DFT results

## VMoGe₄ (Cmmm, #65), 1:1 superlattice
r2SCAN+SOC results
calculated band gap: 0.0 eV

## Mn₂FeCo (C2/m, #12), 2:2 superlattice
r²SCAN results
volume: 10 Å³/atom

## BaCaMg₄Sb₄ (Cmmm, #65), 1:1 superlattice
r2SCAN+D3(BJ) results
onset of strong absorption (10 per μm): 1.871 eV
reflectance at 589 nm: 43.88 %
refractive index at 589 nm: 4.600
extinction coefficient at 589 nm: 1.195
refractive index at 193 nm: 0.856
extinction coefficient at 193 nm: 2.183

## Cd₂In₂BiSbSe₂ (Pm, #6), 2:2 superlattice
HSE12s results
calculated band gap: 0.0 eV